Calculated properties

Sr2CeZrN4 (P2/m), 1 + 1 superlattice
functional: DFT-LDA
theoretical band-gap energy: 0.28 eV